Relaxed structures from a DFT study of interstitial Ti at the perfect screw dislocation in Si (Fd-3m)

They can include metastable forms and reference structures, such as a clean host or a free molecule. Learned potentials proposed many of the starting structures, and made any amorphous part.

The defect in the dipole's cell (Si576Ti, charge +1, net moment 1 μB), relaxed in r2SCAN:
577
Lattice="20.3435 -18.8596 1.9249 19.8426 18.8596 -1.9245 0 0 15.3992" pbc="T T T"
Si 28.892 9.808 -0.966
Si 13.287 8.965 -0.697
Si 26.661 9.056 -0.75
Si 13.28 6.61 -0.63
Si 15.507 9.77 -0.556
Si 24.413 13.009 -0.581
Si 17.761 5.879 -0.464
Si 24.439 5.925 -0.539
Si 19.979 6.686 -0.455
Si 19.973 9.042 -0.497
Si 22.194 9.847 -0.541
Si 15.51 12.126 -0.525
Si 22.189 12.205 -0.489
Si 17.727 12.933 -0.448
Si 17.788 3.524 -0.322
Si 17.712 15.287 -0.316
Si 19.921 16.106 -0.294
Si 13.57 -0.453 0.047
Si 15.733 0.366 -0.03
Si 39.075 0.389 0.005
Si 19.859 18.457 -0.047
Si 5.599 0.441 0.078
Si 28.773 0.538 0.31
Si 24.637 -3.51 0.4
Si 13.504 -2.812 0.358
Si 5.488 2.786 0.356
Si 34.535 3.477 0.385
Si 32.318 2.656 0.507
Si 11.319 -3.704 0.64
Si 26.857 -2.699 0.552
Si 7.719 3.508 0.607
Si 11.307 -6.024 0.713
Si 7.711 5.883 0.703
Si 29.147 -6.68 0.843
Si 30.016 6.671 0.835
Si 30.023 9.03 0.913
Si 9.055 -6.691 1.037
Si 9.925 9.018 0.974
Si 9.925 6.653 1.052
Si 31.372 -5.935 1.173
Si 31.383 -3.576 1.246
Si 27.751 3.684 1.218
Si 27.765 6.003 1.155
Si 12.165 9.748 1.189
Si 25.548 9.845 1.222
Si 12.204 2.678 1.349
Si 14.409 5.849 1.344
Si 25.547 12.21 1.29
Si 6.764 -2.665 1.375
Si 16.632 6.647 1.437
Si 23.322 6.711 1.394
Si 16.627 9.003 1.387
Si 23.319 9.067 1.365
Si 18.847 9.807 1.429
Si 14.389 12.905 1.39
Si 4.545 -3.488 1.497
Si 33.598 -2.807 1.525
Si 25.565 2.8 1.52
Si 14.423 3.489 1.491
Si 21.103 5.907 1.477
Si 18.84 12.162 1.473
Si 21.058 12.969 1.462
Si 10.286 -0.55 1.6
Si 18.913 2.738 1.636
Si 21.124 3.551 1.61
Si 21.029 15.322 1.605
Si 33.532 -0.461 1.82
Si 25.494 0.444 1.843
Si 23.331 -0.378 1.921
Si 2.205 0.417 1.905
Si 12.405 0.354 1.882
Si 18.979 0.389 1.909
Si 35.74 0.362 1.913
Si 16.775 -0.43 1.957
Si 6.677 -0.34 2.026
Si 19.163 -16.12 2.175
Si 21.374 -15.305 2.199
Si 21.272 -3.54 2.209
Si 16.829 -2.783 2.186
Si 21.35 -12.95 2.33
Si 19.087 -6.7 2.337
Si 21.305 -5.893 2.349
Si 14.618 -3.589 2.289
Si 23.481 -2.72 2.254
Si 35.669 2.706 2.257
Si 4.365 3.576 2.283
Si 16.886 -12.217 2.369
Si 23.568 -12.148 2.407
Si 16.877 -9.86 2.42
Si 23.565 -9.791 2.44
Si 19.098 -9.056 2.379
Si 14.631 -5.944 2.418
Si 14.664 -13.021 2.458
Si 25.787 -6.632 2.515
Si 10.155 -2.775 2.508
Si 31.164 3.493 2.542
Si 12.415 -9.09 2.617
Si 25.785 -8.986 2.578
Si 12.417 -6.742 2.626
Si 28.036 -3.503 2.587
Si 28.023 -5.868 2.703
Si 8.814 2.867 2.654
Si 31.157 5.857 2.686
Si 28.796 0.572 2.799
Si 8.711 0.561 2.93
Si 28.894 9.832 2.891
Si 7.936 -5.869 3.028
Si 11.059 5.849 3.043
Si 32.521 -6.765 3.099
Si 7.947 -3.5 3.15
Si 28.917 2.879 3.058
Si 26.657 6.73 3.134
Si 26.662 9.083 3.131
Si 30.265 -2.814 3.165
Si 11.062 3.483 3.182
Si 13.283 6.636 3.231
Si 13.279 8.999 3.168
Si 24.437 5.943 3.318
Si 15.506 9.78 3.298
Si 22.194 9.838 3.307
Si 15.501 12.136 3.33
Si 24.413 12.994 3.258
Si 34.731 -3.601 3.438
Si 24.449 3.59 3.439
Si 17.757 5.871 3.385
Si 19.976 6.679 3.392
Si 19.972 9.035 3.351
Si 22.189 12.195 3.358
Si 17.719 12.941 3.407
Si 36.939 -2.785 3.548
Si 3.397 -2.72 3.481
Si 15.563 2.7 3.473
Si 17.778 3.515 3.523
Si 17.691 15.297 3.545
Si 22.242 2.775 3.557
Si 19.905 16.109 3.565
Si 26.768 -0.321 3.711
Si 3.244 -0.379 3.821
Si 36.898 -0.432 3.787
Si 15.602 0.358 3.831
Si 22.287 0.426 3.831
Si 32.533 0.363 3.837
Si 39.099 0.387 3.836
Si 19.836 18.458 3.834
Si 13.379 -0.458 3.931
Si 20.099 -0.399 3.86
Si 5.408 0.436 3.898
Si 30.423 -0.593 4.004
Si 22.499 -16.093 4.098
Si 18.041 -15.341 4.134
Si 17.949 -3.568 4.126
Si 20.16 -2.75 4.104
Si 24.631 -3.485 4.237
Si 13.49 -2.802 4.207
Si 5.474 2.795 4.209
Si 34.533 3.492 4.241
Si 18.012 -12.985 4.273
Si 24.69 -12.93 4.334
Si 20.232 -12.177 4.265
Si 20.223 -9.82 4.306
Si 22.445 -9.015 4.349
Si 15.756 -6.724 4.33
Si 22.437 -6.656 4.298
Si 17.974 -5.922 4.256
Si 26.842 -2.64 4.349
Si 13.545 -12.237 4.428
Si 15.76 -9.081 4.361
Si 24.66 -5.846 4.393
Si 32.312 2.687 4.369
Si 26.912 -12.149 4.507
Si 13.542 -9.884 4.496
Si 26.911 -9.793 4.519
Si 11.259 -3.525 4.455
Si 7.659 3.685 4.494
Si 11.267 -5.9 4.55
Si 7.671 6.005 4.569
Si 29.142 -6.674 4.697
Si 30.023 6.665 4.675
Si 29.138 -9.038 4.77
Si 9.93 9.027 4.822
Si 30.022 9.025 4.756
Si 9.052 -6.666 4.896
Si 9.923 6.667 4.894
Si 31.404 -6.046 5.009
Si 31.473 -3.731 5.016
Si 27.8 5.92 5.012
Si 27.801 3.557 5.07
Si 12.156 9.783 5.069
Si 25.533 9.869 5.082
Si 6.775 -2.698 5.195
Si 12.214 2.649 5.227
Si 14.41 5.833 5.192
Si 23.314 6.713 5.25
Si 16.629 9.001 5.236
Si 23.314 9.069 5.219
Si 25.533 12.223 5.15
Si 4.555 -3.507 5.334
Si 14.433 3.47 5.345
Si 21.096 5.91 5.327
Si 16.632 6.642 5.287
Si 18.851 9.806 5.277
Si 18.846 12.163 5.319
Si 14.384 12.916 5.253
Si 21.066 12.972 5.308
Si 33.631 -2.808 5.37
Si 25.578 2.816 5.365
Si 21.043 15.328 5.448
Si 8.692 0.531 5.451
Si 18.905 2.739 5.482
Si 21.115 3.556 5.459
Si 25.679 0.477 5.634
Si 33.678 -0.454 5.679
Si 6.574 -0.374 5.73
Si 18.968 0.388 5.732
Si 16.778 -0.433 5.758
Si 23.459 -0.358 5.765
Si 2.2 0.415 5.807
Si 35.842 0.364 5.764
Si 12.3 0.324 5.877
Si 19.173 -16.122 6.021
Si 21.384 -15.311 6.045
Si 16.824 -2.783 6.026
Si 14.614 -3.592 6.134
Si 21.284 -3.526 6.063
Si 23.5 -2.702 6.103
Si 35.682 2.704 6.1
Si 4.361 3.575 6.139
Si 21.358 -12.955 6.179
Si 16.889 -12.209 6.221
Si 19.102 -9.048 6.232
Si 19.094 -6.691 6.191
Si 21.315 -5.883 6.201
Si 14.667 -13.01 6.317
Si 23.577 -12.15 6.257
Si 16.881 -9.851 6.272
Si 23.568 -9.793 6.289
Si 14.633 -5.946 6.258
Si 12.411 -9.085 6.439
Si 25.797 -9.009 6.422
Si 12.41 -6.729 6.428
Si 25.787 -6.643 6.357
Si 27.999 -3.47 6.38
Si 8.823 2.755 6.36
Si 31.159 3.509 6.407
Si 10.165 -2.883 6.502
Si 30.405 -0.501 6.452
Si 31.143 5.872 6.543
Si 28.009 -5.849 6.556
Si 28.892 9.814 6.739
Si 30.285 -2.857 6.792
Si 10.267 -0.578 6.78
Si 7.919 -5.864 6.889
Si 11.043 5.847 6.884
Si 32.504 -6.717 7.007
Si 7.918 -3.498 7.03
Si 28.93 2.865 7.004
Si 11.03 3.478 7.004
Si 26.654 6.721 6.956
Si 13.285 8.969 7.006
Si 26.658 9.071 6.963
Si 13.279 6.612 7.072
Si 15.505 9.774 7.144
Si 24.415 13.007 7.121
Si 17.764 5.878 7.237
Si 24.436 5.931 7.164
Si 19.981 6.685 7.247
Si 19.975 9.041 7.203
Si 22.196 9.845 7.16
Si 15.507 12.132 7.178
Si 22.191 12.203 7.212
Si 34.701 -3.591 7.315
Si 3.418 -2.722 7.321
Si 15.58 2.706 7.331
Si 24.445 3.578 7.293
Si 17.726 12.935 7.252
Si 36.914 -2.78 7.418
Si 22.234 2.772 7.399
Si 17.79 3.524 7.378
Si 17.705 15.29 7.385
Si 19.916 16.106 7.405
Si 32.386 0.343 7.525
Si 22.287 0.421 7.643
Si 13.57 -0.452 7.748
Si 3.376 -0.378 7.678
Si 20.081 -0.399 7.688
Si 36.865 -0.43 7.688
Si 26.644 -0.318 7.688
Si 15.734 0.365 7.671
Si 39.059 0.387 7.711
Si 28.823 0.641 7.733
Si 19.853 18.458 7.653
Si 5.6 0.441 7.779
Si 22.492 -16.091 7.96
Si 18.048 -15.336 7.979
Si 17.942 -3.563 7.973
Si 20.153 -2.749 7.952
Si 18.017 -12.982 8.12
Si 20.235 -12.177 8.111
Si 17.967 -5.918 8.105
Si 24.596 -3.51 8.101
Si 13.504 -2.811 8.058
Si 5.489 2.786 8.056
Si 34.529 3.471 8.079
Si 24.692 -12.928 8.194
Si 20.225 -9.821 8.155
Si 15.755 -9.078 8.212
Si 22.447 -9.017 8.198
Si 15.747 -6.722 8.181
Si 22.436 -6.66 8.15
Si 24.666 -5.869 8.249
Si 26.791 -2.648 8.205
Si 32.306 2.659 8.2
Si 13.534 -12.221 8.28
Si 13.527 -9.859 8.343
Si 11.319 -3.702 8.341
Si 7.72 3.51 8.306
Si 26.907 -12.128 8.404
Si 26.909 -9.776 8.396
Si 11.308 -6.022 8.415
Si 7.712 5.885 8.402
Si 29.139 -6.668 8.536
Si 30.017 6.666 8.54
Si 29.144 -9.034 8.615
Si 30.022 9.026 8.616
Si 9.056 -6.687 8.739
Ti 29.118 -1.641 8.675
Si 9.926 6.655 8.747
Si 9.926 9.02 8.668
Si 31.336 -5.864 8.868
Si 27.751 3.658 8.935
Si 27.77 5.986 8.864
Si 12.158 9.776 8.878
Si 25.548 9.846 8.935
Si 31.327 -3.472 8.987
Si 12.204 2.678 9.048
Si 14.41 5.845 9.041
Si 25.547 12.211 8.997
Si 6.765 -2.665 9.075
Si 16.632 6.646 9.136
Si 23.322 6.709 9.101
Si 16.628 9.003 9.085
Si 23.319 9.066 9.068
Si 18.848 9.807 9.127
Si 14.381 12.922 9.085
Si 4.547 -3.489 9.197
Si 33.57 -2.777 9.239
Si 25.557 2.8 9.226
Si 14.424 3.487 9.19
Si 21.103 5.906 9.179
Si 18.842 12.162 9.17
Si 21.059 12.968 9.16
Si 10.286 -0.55 9.301
Si 18.914 2.737 9.336
Si 21.124 3.55 9.313
Si 21.032 15.322 9.3
Si 33.434 -0.438 9.509
Si 23.351 -0.369 9.62
Si 2.2 0.416 9.604
Si 12.405 0.354 9.581
Si 18.985 0.387 9.605
Si 25.525 0.448 9.58
Si 35.677 0.365 9.61
Si 16.779 -0.431 9.654
Si 6.679 -0.34 9.725
Si 19.159 -16.121 9.878
Si 21.371 -15.305 9.899
Si 21.274 -3.538 9.91
Si 16.83 -2.784 9.885
Si 21.349 -12.95 10.03
Si 19.087 -6.7 10.037
Si 14.618 -3.59 9.989
Si 23.484 -2.711 9.976
Si 35.652 2.707 9.96
Si 4.363 3.575 9.982
Si 16.882 -12.22 10.068
Si 23.568 -12.147 10.106
Si 16.875 -9.862 10.12
Si 23.566 -9.789 10.14
Si 19.097 -9.057 10.079
Si 14.631 -5.945 10.118
Si 21.306 -5.892 10.051
Si 14.658 -13.026 10.157
Si 25.792 -6.627 10.226
Si 10.155 -2.774 10.209
Si 31.136 3.44 10.24
Si 12.414 -9.093 10.318
Si 25.788 -8.984 10.279
Si 12.417 -6.744 10.327
Si 28.039 -5.883 10.415
Si 28.055 -3.521 10.351
Si 8.815 2.868 10.353
Si 31.14 5.815 10.385
Si 28.782 0.341 10.591
Si 8.713 0.562 10.629
Si 28.894 9.825 10.595
Si 7.936 -5.869 10.731
Si 28.903 2.708 10.717
Si 11.059 5.851 10.74
Si 32.506 -6.726 10.788
Si 26.665 6.703 10.847
Si 26.666 9.064 10.836
Si 7.947 -3.499 10.851
Si 11.062 3.484 10.88
Si 13.283 6.639 10.921
Si 13.278 9.003 10.852
Si 30.228 -2.684 10.993
Si 24.438 5.931 11.023
Si 15.505 9.783 10.992
Si 22.192 9.838 11.007
Si 15.5 12.14 11.022
Si 24.411 12.997 10.96
Si 34.717 -3.582 11.144
Si 17.756 5.87 11.083
Si 19.976 6.678 11.093
Si 19.971 9.034 11.05
Si 22.189 12.195 11.058
Si 17.72 12.943 11.101
Si 36.93 -2.779 11.247
Si 3.398 -2.719 11.178
Si 15.563 2.699 11.171
Si 17.779 3.514 11.223
Si 24.449 3.577 11.154
Si 17.699 15.298 11.234
Si 22.24 2.769 11.261
Si 19.91 16.11 11.258
Si 3.245 -0.379 11.517
Si 26.73 -0.37 11.489
Si 36.869 -0.427 11.478
Si 15.604 0.357 11.528
Si 22.29 0.419 11.533
Si 39.08 0.387 11.529
Si 19.835 18.459 11.522
Si 13.379 -0.459 11.629
Si 20.101 -0.402 11.557
Si 5.41 0.436 11.596
Si 32.473 0.355 11.583
Si 22.497 -16.094 11.798
Si 18.03 -15.345 11.834
Si 17.948 -3.572 11.825
Si 20.159 -2.754 11.807
Si 13.489 -2.804 11.907
Si 5.475 2.795 11.907
Si 34.515 3.486 11.947
Si 18.006 -12.989 11.972
Si 24.689 -12.931 12.034
Si 20.226 -12.183 11.964
Si 20.218 -9.826 12.006
Si 15.752 -6.732 12.03
Si 22.43 -6.667 12.001
Si 17.97 -5.927 11.956
Si 24.621 -3.509 11.957
Si 30.363 -0.511 12.045
Si 13.529 -12.26 12.129
Si 15.753 -9.091 12.061
Si 22.44 -9.024 12.05
Si 24.65 -5.864 12.104
Si 26.829 -2.684 12.101
Si 32.291 2.681 12.087
Si 26.912 -12.151 12.206
Si 13.533 -9.902 12.195
Si 26.912 -9.796 12.221
Si 11.258 -3.528 12.155
Si 7.659 3.684 12.193
Si 11.266 -5.903 12.251
Si 7.671 6.003 12.268
Si 29.15 -6.694 12.405
Si 30.017 6.633 12.375
Si 29.143 -9.051 12.469
Si 9.932 9.022 12.523
Si 30.018 9.001 12.455
Si 9.051 -6.671 12.597
Si 9.924 6.664 12.595
Si 31.4 -6.017 12.704
Si 27.811 5.836 12.706
Si 31.447 -3.697 12.803
Si 27.821 3.443 12.773
Si 12.162 9.772 12.756
Si 25.533 9.867 12.779
Si 25.533 12.222 12.848
Si 6.775 -2.697 12.895
Si 12.213 2.65 12.926
Si 14.408 5.835 12.887
Si 16.627 9.001 12.931
Si 23.313 9.067 12.918
Si 14.39 12.912 12.947
Si 4.554 -3.505 13.034
Si 14.432 3.472 13.042
Si 21.096 5.908 13.027
Si 16.63 6.642 12.984
Si 23.314 6.711 12.95
Si 18.849 9.807 12.974
Si 18.845 12.164 13.015
Si 21.065 12.973 13.006
Si 33.623 -2.797 13.081
Si 8.692 0.532 13.15
Si 25.577 2.771 13.074
Si 21.043 15.329 13.145
Si 18.904 2.738 13.182
Si 21.114 3.554 13.16
Si 6.574 -0.373 13.429
Si 33.671 -0.441 13.4
Si 18.966 0.386 13.429
Si 25.641 0.429 13.4
Si 16.777 -0.434 13.456
Si 23.43 -0.379 13.479
Si 2.2 0.415 13.5
Si 35.837 0.366 13.469
Si 12.301 0.324 13.575
Si 19.166 -16.123 13.72
Si 21.379 -15.315 13.744
Si 16.822 -2.785 13.725
Si 14.612 -3.597 13.832
Si 21.279 -3.536 13.766
Si 23.492 -2.721 13.822
Si 35.679 2.705 13.801
Si 4.36 3.573 13.838
Si 21.354 -12.959 13.878
Si 16.882 -12.214 13.921
Si 19.097 -9.054 13.931
Si 19.088 -6.698 13.891
Si 21.307 -5.891 13.902
Si 14.659 -13.017 14.019
Si 23.573 -12.157 13.956
Si 16.875 -9.858 13.972
Si 23.564 -9.801 13.989
Si 14.629 -5.952 13.958
Si 12.405 -9.098 14.138
Si 25.792 -9.021 14.123
Si 12.407 -6.738 14.127
Si 25.784 -6.66 14.064
Si 28.003 -3.513 14.125
Si 8.823 2.754 14.06
Si 31.122 3.476 14.13
Si 10.164 -2.884 14.201
Si 31.136 5.846 14.247
Si 28.009 -5.877 14.254
Si 10.267 -0.578 14.479
Si 30.407 -0.58 14.494
Si 7.919 -5.864 14.589
Si 30.257 -2.894 14.634
Si 11.042 5.847 14.586
Si 26.66 6.701 14.633
Si 32.514 -6.734 14.69
Si 7.917 -3.498 14.73
Si 11.03 3.478 14.704
Si 28.912 2.743 14.752
Si 34.728 -3.596 15.004
Si 3.418 -2.72 15.019
Si 15.578 2.709 15.03
Si 24.449 3.571 14.988
Si 36.934 -2.782 15.109
Si 22.235 2.767 15.099
Si 32.441 0.328 15.306
Si 22.265 0.415 15.346
Si 3.375 -0.376 15.375
Si 20.065 -0.403 15.391
Si 26.66 -0.378 15.42
Si 36.89 -0.433 15.376
Si 22.491 -16.091 15.658
Si 18.045 -15.337 15.679
Si 17.937 -3.566 15.673
Si 20.146 -2.753 15.652
Si 18.015 -12.984 15.819
Si 20.233 -12.18 15.81
Si 22.434 -6.666 15.849
Si 17.962 -5.922 15.805
Si 24.69 -12.931 15.893
Si 20.222 -9.825 15.854
Si 15.751 -9.083 15.912
Si 22.443 -9.022 15.897
Si 15.744 -6.726 15.881
Si 24.656 -5.866 15.944
Si 13.525 -12.232 15.983
Si 13.523 -9.868 16.044
Si 26.905 -12.133 16.104
Si 26.908 -9.783 16.097
Si 29.144 -9.042 16.319
